DFT results

compound, symmetry, method, formation energy from the elements [eV per atom]
Cu2F9InRb3, C2/m, r2SCAN+U, -2.5